Crystal & Space group & Theory & Plasma frequency [eV] & Rms Fermi velocity [×10⁵ m/s] & Resistivity times mean free path [×10⁻¹⁶ Ω m²] & Lowest plasma frequency [eV] & Highest plasma frequency [eV] & Resistivity times mean free path along best axis [×10⁻¹⁶ Ω m²] \\
\hline
Bi2 Sr1 Zn2 & Fmmm, no. 69 & r2SCAN+rVV10 & 5.98 & 12.4 & 18.5 & 1.48 & 7.28 & 12.8 \\